intermetallic TiWMoAl9 in Fmm2, #42 / DFT-r2SCAN / unit-cell edge length a: 5.360 Å / b lattice parameter: 8.355 Å / unit-cell edge length c: 16.11 Å
intermetallic Y3Zn4Al7 in C2/m, #12, point defect Ga_Zn (9-fold site), sublattice concentration 1/12 / r2SCAN+SOC (remark: doubtful: it includes the strain energy of another functional's geometry) / substitution energy E_sub: -0.14 eV
rock-salt PbSe in Fm-3m, Hf substituting for Pb, 3.7% Hf / DFT-HSE06 / calculated largest E_g near the Fermi energy: 1.026 eV / total spin moment per cell: 0.000 μ_B / max. atomic spin moment m_s: 0.000 μ_B [experiment: undoped PbSe (Fm-3m): band gap = 0.27 eV (approximate)]
intermetallic VPt4(110) surface in I4/m, #87, 13.0 Å thin film / DFT-r2SCAN / E_vac − E_F: 5.03 eV
intermetallic WAl3 in C2/m, #12, neutral point defect H_i, 32-atom supercell, W-rich conditions / PET-OMAD-S (machine-learned potential) / formation energy E_f: 0.15 eV
intermetallic Ag2Cu7(110) surface in I4/mmm, #139, 5.8 Å thin film / DFT-r2SCAN / DOS near E_F (about ±0.2 eV): 0.279 states/eV per atom
hafnium zirconium nitride HfZrN2 in Pmmn, #59, neutral point defect v_Hf, relative to the pure elements, supercell of 32 atoms / DFT-HSE06 (remark: doubtful: it includes the strain energy of another functional's geometry) / formation energy E_f: 4.30 eV
Cd6S4SeTe in P1, #1, point defect Ga_Cd (next to 3 S and 1 Se), sublattice concentration 1/24 / DFT-PBEsol / substitution energy E_sub: 0.68 eV
chromium tantalum carbide CrTaC2 in P4/mmm, #123 / PBEsol+DMFT / long-time d-shell moment in the paramagnet (maximum over sites): 1.686 μ_B / maximum instantaneous local moment of a d shell: 2.414 μ_B
MgHg3Se2Te2 in Cmm2, As substituting for Se, 1 in 8 / MACE-MPA-0 (machine-learned potential) / substitution energy E_sub: 1.04 eV
Ag2Al2SO3 in C2 / DFT-r2SCAN / hole effective mass m_h* harmonically averaged over directions: 1.892 m_e / G_VRH: 27.80 GPa / E_Hill: 75.76 GPa / maximum phonon frequency at Γ (simulation cell): 877.0 cm^-1 / VRH Poisson's ratio: 0.362 / v_L (polycrystal): 5.082 km s⁻¹
intermetallic MgLaAgIn(110) surface in F-43m, #216, 12.9 Å thin film / DFT-HSE06 / calculated band gap: 0.00 eV
gold indium oxide AuInO2 in R-3m, #166, neutral point defect Au_i, 28 atoms per supercell / vdW-DF-cx / DOS near E_F (about ±0.4 eV): 0.079 states/eV per atom
zirconium vanadium nitride Zr2VN3 in Immm, #71 / MACE-MPA-0 (machine-learned potential) / lowest optical phonon frequency at Γ (imaginary shown as negative): 92.53 cm^-1
2H-MoSe2 in P63/mmc, Zr substituting for Mo, 1 in 8 / r2SCAN+D3(BJ) / substitution energy E_sub: -0.73 eV
scandium selenide ScSe2, neutral point defect v_Se (3-fold site) in a sheet, 36 atoms per supercell / DFT-r2SCAN / ionization potential (IP): 6.14 eV
zirconium platinum germanide Zr2PtGe2 in P4/mbm, #127 / optB88-vdW (remark: doubtful: the average over energy may be far from the value at the Fermi level itself, and can even change the other way) / DOS near E_F (about ±0.4 eV): 0.492 states/eV per atom
intermetallic Ag8Zn2Ga, (001) slab, ~12 Å thick, indexed on the ordered crystal's axes, outermost Ag replaced by Au / DFT-HSE06 / E_vac − E_F: 4.38 eV
gamma-InSe in R3m, Be substituting for In (site 1 of 2), 1 in 14 / HSE06+D3(BJ) / calculated largest E_g near the Fermi energy: 0.587 eV / calculated energy gap between occupied and unoccupied states: 0.000 eV [experiment: undoped InSe (rhombohedral, R3m): band gap = 1.32 eV (indirect)]
yttrium gold silicide Y2Au2Si3 in P21/m, #11, neutral point defect v_Si (6-fold site), relative to the pure elements, supercell of 28 atoms / PET-OMAD-S (machine-learned potential) / formation energy E_f: 0.92 eV
beryllium silver tin selenide BeAg2SnSe4 in I-4, #82 / PET-OMat-S (machine-learned potential) / bulk modulus: 50 GPa
intermetallic Mn2Fe(001) surface in C2/c, #15, 7.8 Å thin film / DFT-r2SCAN / E_vac − E_F: 5.02 eV
Mg2SeTe(11-20) surface in R-3m, #166, 8.0 Å thin film / HISS / calculated minimum direct band gap: 2.272 eV
Zr6N2O(001) surface in Pnnm, #58, 14.6 Å thin film / DFT-HSE06 (remark: doubtful: it includes the strain energy of another functional's geometry) / E_surf: 2.25 J/m^2